First-principles data

amorphous InGaZnO₄ with a low mass density of 4.75 g cm⁻³, H atom (of a hydroxyl; nearest O at 1.014 and 1.55 Å; its O has Ga at 1.85 Å (which has 4 O), Zn at 1.93 Å (4 O)) at interstitial H (charge -1; as a hydroxyl; nearest metals Ga at 2.3 Å, Zn at 2.5 Å, Ga at 2.7 Å, Ga at 2.8 Å and Zn at 3.0 Å) by HSE06 on r2SCAN geometries (remark: such values missed their lab check, which had only other elements; a learned potential made the glass; it may ionize in a larger cell; metals trap two of the electrons, and in HSE06 such forms are almost never as stable as charge +1; includes a lasting rearrangement of the glass) → quadrupolar coupling C_Q(²H) 0.161 MHz, asymmetry parameter η of the electric field gradient tensor 0.19